Formula	Symmetry	System	Functional	Electron affinity [eV]
In₅NP₄	R3m	(11-20) slab, 6.1 Å thin film	HSE06	4.14